First-principles data

Formula & Symmetry & Functional & Remark & Mixing energy relative to Cs$_{2}$MgSi and Cs$_{2}$MgSn in the Cmcm structure [meV/atom] \\
\hline
orthorhombic Cs$_{4}$Mg$_{2}$SnSi & Amm2 & SCAN & doubtful: it includes the strain energy of another functional's geometry & 0.280 \\